Li2SrTa2O7 (space group Cmcm) by r²SCAN -> E_f -3.06 eV atom⁻¹
MgB2C2 (space group Cmce) by the study of doping limits (r2SCAN+rVV10, against HSE06's band edges) -> p-type doping limit relative to the valence band maximum 0.49 eV, n-type doping limit below the conduction band minimum -0.38 eV
chalcopyrite CdSnP2 by HSE -> HSE06 hole complexity factor 1.0, HSE06 hole effective mass along the lightest direction 0.35 m₀, largest eigenvalue of the HSE06 hole effective mass tensor 0.51 m₀, minimum same-k energy spacing between the topmost valence band and the next near the valence band maximum in HSE06 0.06 eV, assured HSE06 complexity factor for holes 1.0, assured HSE06 hole DOS effective mass 0.44 m₀
Hf2Cu2In (space group P4_2/mnm), (101) facet by RPBE (remark: on (101), next to Cu, Hf and In) -> dissociation barrier of adsorbed N2 (RPBE) 1.09 eV, dissociative adsorption barrier of gas-phase N2 (RPBE) 0.04 eV, RPBE dissociative adsorption energy of N2 (adjacent fragments) -2.06 eV, transition-state energy ETS for dissociative adsorption of N2 with the RPBE functional 0.041 eV
Ni5AsTe2 (space group I4/mmm) by r2SCAN+rVV10 -> ρ 8.03 g/cm^3, energy relative to the most stable decomposition products 11 meV per atom, atomisation energy per atom 4.27 eV atom⁻¹, total density of states (TDOS) at EF 0.64 per eV per atom
KHoO2 (space group R-3m) by HSE (remark: 4f levels left out) -> computed minimum direct energy gap 5.79 eV
Ca3AlAs3 (space group Pnma) by r²SCAN -> average volume per atom 24.6 Å³/atom
LiNdTiO4 (space group P4/nmm) by r²SCAN -> average volume per atom 12.0 Å³/atom
Ga4SnO8 (space group C2/m) by HSE -> average volume per atom 11.6 Å³/atom
MgNb2O6 (space group P4_2/mnm) by r2SCAN+rVV10 -> net magnetic moment μ 0.00 Bohr magnetons per atom
YHf3N4 (space group Cmmm) by r²SCAN -> bulk modulus 252 GPa
La27Ir17Si (space group P1) by r²SCAN -> E_f -0.73 eV atom⁻¹